Computed values

| formula | space group | system | method | remark | result |
|---|---|---|---|---|---|
| amorphous oxide with a metal composition of In:Ga:Zn = 3:1:1 | - | O atom (bonded to 2 In, 1 Ga and 1 Zn; 2.74 Å from the defect) at an O vacancy holding two H (charge 0; as two H on metals; the missing O was bonded to 3 In and 1 Zn; nearest metals In at 2.1 Å, In at 2.1 Å, Zn at 2.3 Å, In at 2.5 Å and Zn at 2.9 Å) | r²SCAN | not checked against measurements; a learned potential made the glass; with the core hole its sign may differ | initial-state O 1s core-level shift (CLS) from the mean O binding energy in the defect-free film 0.12 eV; O 1s binding energy shift in the initial-state approximation, relative to the same atom without the defect -0.10 eV |
| (0001) surface of ruthenium with every fcc hollow occupied by one hydrogen atom | - | Hf atom (in a molecule with no bond to the surface; bonded to 4 I) of intact adsorbed HfI4, coverage 0.99 × 10¹⁴ cm⁻² | r2SCAN on r2SCAN+rVV10 geometries | a charge-transfer final state, so the main line may lie higher | Bader atomic charge q(Hf) in the core-hole final state, hole charge counted 1.55 e; adsorbate's uptake of Bader electrons in response to core ionisation (overstates the charge transfer) 0.85 |
| bare Al(111) | - | reaction OMe* + H* → MeOH (ligand's removal by adsorbed hydrogen; following MeOH → OMe* + H*), 1.10 nm² cell | rev-vdW-DF2//r2SCAN+rVV10 | not checked against measurements | Ea 1.07 eV; reverse activation energy from the adsorbed products 0.58 eV |
| 2H-MoTe2 (P63/mmc) with F on 2.08% of the Te sites (5.4×10²⁰ cm⁻³) | - | bulk layered crystal, periodic array of neutral dopants, at the undoped r2SCAN+rVV10 lattice, site symmetry m, no spin-orbit coupling | TASK on r2SCAN+rVV10 geometries | not checked against measurements; another form is close in energy, and other methods may prefer it | EV(doped) − EV(undoped) with the host cores aligned 0.000 eV; Bloch character retained by the valence band edge 97 %; F share of the VB edge 0.2 %; VBM spin splitting (minority − majority) 0.020 eV |
| amorphous In-Ga-Zn oxide (In:Ga:Zn = 4:1:1) | - | O atom (bonded to 3 In and 1 Zn; to 2 In and 1 Zn without the defect; 3.71 Å from the defect) at an O vacancy with one H 3.6 Å away (charge -1; as H on metal; the missing O was bonded to 2 In, 1 Ga and 1 Zn; the metals nearest to the vacant site are Zn at 1.8 Å, In at 1.8 Å, Zn at 2.5 Å, In at 2.7 Å and In at 3.5 Å) | r²SCAN | not checked against measurements; a learned potential made the glass; it may ionize in a larger cell; metals trap two of the electrons, and in HSE06 such forms are almost never as stable as charge +1; without the cell's charged background, about 0.2 eV higher per unit of positive charge; with the core hole its sign may differ | initial-state O 1s core-level shift (CLS) from the mean O binding energy in the defect-free film -0.33 eV; O 1s binding energy shift in the initial-state approximation, relative to the same atom without the defect 0.12 eV |
| Ni3 Sn4 | C2/m | - | TASK | not checked against measurements | ballistic conductance per unit area across the (001) plane 0.488 ×10¹⁵ S/m²; ballistic conductance per unit area across the (100) plane 0.411 ×10¹⁵ S/m²; ballistic conductance per unit area across the (010) plane 0.627 ×10¹⁵ S/m²; ballistic conductance per unit area across the (110) plane 0.607 ×10¹⁵ S/m²; ballistic conductance per unit area across the (101) plane 0.430 ×10¹⁵ S/m²; ballistic conductance per unit area across the (011) plane 0.606 ×10¹⁵ S/m² |
| otherwise H-covered Si(001)-2×1 | - | reaction GeH3CH3(g) → GeH2CH3* + H* (dissociative adsorption) at neighbouring atoms of two dimers in one row (bare Si and bare Si), 2.36 nm² cell | HSE06-D3(BJ)//r2SCAN+rVV10 | r2SCAN+rVV10 missed its lab check on barriers | ΔE‡ (from the adsorbed state) 0.11 eV; apparent activation energy (TS relative to the separated reactants) -0.37 eV; Ea,rev 2.39 eV |
| rutile titanium dioxide | P42/mnm | Ru-on-Ti substitution (Ru_Ti), total spin moment of 2 μB in the +2 charge state and 3 μB in the +1 charge state | HISS | a lower electronic state was found; depends on the cell's size; such values missed their lab check | Franck–Condon energy EFC in final charge state +2, from the ground-state geometry of initial charge state +1 0.83 eV; SHR in charge state +2, from the geometry of charge state +1 23; energy of the effective phonon mode at charge +2, 1D configuration coordinate for the +2/+1 transition 28 meV; Franck–Condon energy EFC in final charge state +1, from the ground-state geometry of initial charge state +2 1.11 eV; SHR in charge state +1, from the geometry of charge state +2 32; energy of the effective phonon mode at charge +1, 1D configuration coordinate for the +2/+1 transition 29 meV |
| non-crystalline In-Zn oxide of metal composition In:Zn = 1:1 | - | O atom (bonded to 3 In and 1 Zn; 2.81 Å from the defect) at an O vacancy holding one H (charge +1; as H on metal; the missing O was bonded to 1 In and 3 Zn; nearest metals In at 1.8 Å, Zn at 2.1 Å, Zn at 2.3 Å, Zn at 3.1 Å and Zn at 3.3 Å) | HSE06 on r2SCAN geometries | such values missed their lab check; a learned potential made the glass; includes a lasting rearrangement of the glass | ¹⁷O quadrupolar coupling constant C_Q 2.60 MHz |
| single Mn adatom on clean RuAl(110) | - | - | rev-vdW-DF2 | the same calculation in r2SCAN+rVV10 missed its lab check on metal adatoms | atomic adsorption energy with respect to the isolated atom (negative means binding) -3.439 eV |
| cobalt (Co) | Fm-3m | surface step with line direction [011] on the (100) plane, stepped (5 -1 1) face without reconstruction, monolayer steps, 6.1 Å terrace width, 7-coordinate Co atom counting bonds up to 2.94 Å | PBEsol | - | outward displacement from the bulk position normal to the vicinal surface -0.10 Å; average relative bond-length change Δd/d_bulk -2.0 %; centre of the occupied d band (εd − EF) -2.03 eV; magnetic moment on the atom 1.81 μB |
| OH-functionalized amorphous SiO2 at 4.1 OH/nm² | - | etch step (*O)3SiF + HCl(g) + NH3(g) → (*O)2SiClF + *OH + NH3(g) (HCl breaking the Si-O back bond, with NH3 as the proton's relay), Si site with initial bond lengths Si-F 1.58 Å and Si-O 1.60, 1.61, 1.63 Å, breaking the 1.63 Å bond, 1.45 nm² cell | RPBE//r2SCAN+rVV10 | not checked against measurements; one patch of a glass that a learned potential made; one site of one small amorphous model; the reference surface relaxed to a lower form; the surface is metastable, as it has a lower form | ΔE_rxn with reactants and products at infinite separation -0.64 eV; ΔE_rxn (separated reactants → separated products, best site found) -0.76 eV; energy of reaction from infinitely separated reactants to surface-bound products prior to desorption -1.12 eV; E_des of the gaseous product 0.48 eV |
| the gas-phase reaction Co(triaz)3 → Co(triaz)2 + triaz | - | triaz: 1,3-diisopropyltriazenido | a collision-limit estimate on PBE0-D3(BJ) | not checked against measurements; the functionals disagree widely; a ground state's spin is unsure | upper-bound log10 k(p→∞) at 200 °C, with k in s⁻¹ 6.7; upper-bound log10 k(p→∞) at 300 °C, with k in s⁻¹ 9.9; upper-bound log10 k(p→∞) at 400 °C, with k in s⁻¹ 12.1 |
| amorphous InGaZnO4 | - | O atom (bonded to 1 In, 2 Ga and 1 Zn; 2.66 Å from the defect) at an O vacancy holding one H (charge -1; as H on metal; the missing O was bonded to 2 In and 1 Zn; nearest metals In at 1.8 Å, In at 1.9 Å, Zn at 2.2 Å, Ga at 2.8 Å and Ga at 3.0 Å) | HSE06 on r2SCAN geometries | such values missed their lab check; a learned potential made the glass; the structure isn't a minimum in HSE06; it may ionize in a larger cell; metals trap two of the electrons, and in HSE06 such forms are almost never as stable as charge +1; the sign means little, as η is near 1 | ¹⁷O quadrupolar coupling constant C_Q -3.70 MHz |
| amorphous TiSi2O6 | - | reaction Si-O + H2O → Si-OH + H-O of one molecule with one Si-O bond, at one 1.61 Å bond picked for a low transition state, with the attacked Si bonded to 4 O, and the leaving O to 1 Si and 2 Ti at angles of 111° and 138° to the bond, at the transition state | r2SCAN+rVV10 | a learned potential made the glass; other bonds change too; the attacked bond doesn't fully break | imaginary-mode wavenumber with the rest of the host held rigid 56 1/cm; separation between the Si under attack and the departing O 1.73 Å; r(Si_attacked–O_molecule) 2.22 Å; d(O_molecule–H_transferred) 2.13 Å; distance between the leaving O and the transferred H 0.97 Å |
| monoclinic (P21/c) ZrO2 with Pr on 12.5% of the cation sites and compensating vacancies on 3.12% of the O sites | - | stress-free, one quasi-random Zr28Pr4O62 cell | r2SCAN+rVV10 | not checked against measurements | isotropic aggregate bulk modulus, (KV + KR)/2 170 GPa; Hill shear modulus, GH 80 GPa |